Sr2PbB3P3O15 in C2; revTPSS (remark: doubtful: it includes the strain energy of another functional's geometry); ΔH$_{f}$ -2.5 eV/atom
ScSbTe3 in Pnma; BEEF-vdW (remark: doubtful: it includes the strain energy of another functional's geometry); ΔH$_{f}$ -0.7 eV/atom
ReSn2NbSe8 in No. 8; rev-vdW-DF2; ΔH$_{f}$ -0.3 eV/atom
Ga$_{3}$PtMg$_{3}$Ge$_{2}$ in P-62m; DFT (PBEsol); ΔH$_{f}$ -0.4 eV/atom
CuCo$_{3}$ in R-3m; MACE-MPA-0 (machine-learned potential); ΔH$_{f}$ 0.1 eV/atom
Mn$_{4}$NbZr in P-3m1; HSE06 hybrid DFT (remark: doubtful: it includes the strain energy of another functional's geometry); ΔH$_{f}$ 0.2 eV/atom
Nb5V3C3N5 in P3m1; r²SCAN+D3(BJ)-ATM; ΔH$_{f}$ -0.9 eV/atom
Te2Se in R3m; HSE06+D3(BJ) (remark: doubtful: it includes the strain energy of another functional's geometry); ΔH$_{f}$ 0.1 eV/atom
Sc$_{5}$SiSeS$_{3}$ in Cm; PET-MAD-S 1.6 (machine-learned potential); ΔH$_{f}$ -1.8 eV/atom
Zn$_{3}$LaSi in I4mm; r²SCAN+SOC (remark: doubtful: it includes the strain energy of another functional's geometry); ΔH$_{f}$ -0.5 eV/atom
Mo$_{2}$W$_{3}$Si$_{10}$ in I4/mmm; DFT (PBEsol); ΔH$_{f}$ -0.5 eV/atom
Rh$_{3}$V$_{2}$ in Immm; DFT (PBEsol); ΔH$_{f}$ -0.4 eV/atom
HfTa2Mn3 in P4/mmm; DFT (PBEsol); ΔH$_{f}$ -0.2 eV/atom
ScYC$_{3}$N$_{6}$ in Cm; BLYP; ΔH$_{f}$ -0.9 eV/atom
Al$_{4}$Mg$_{2}$Sr$_{3}$ in C2/m; DFT (PBEsol); ΔH$_{f}$ -0.1 eV/atom
Zr$_{2}$ThO$_{6}$ in C2/m; DFT-LDA (remark: doubtful: it includes the strain energy of another functional's geometry); ΔH$_{f}$ -3.9 eV/atom